compound	system	functional	remark	projectile kinetic energy E$_k$ at time 164.8 fs [eV]
Si(100)-(2×1):Br with one Br per dimer Si atom	one impact of a neutral 50 eV Ar atom, 75° from the surface normal, b = 1.18 Å from Br (2.1 Å above the top) and b = 0.66 Å from Br (2.1 Å above the top), T$_{slab}$ = 0 K, depth below the uppermost host atom, negative above	r²SCAN molecular dynamics	one trajectory, not a mean	45.95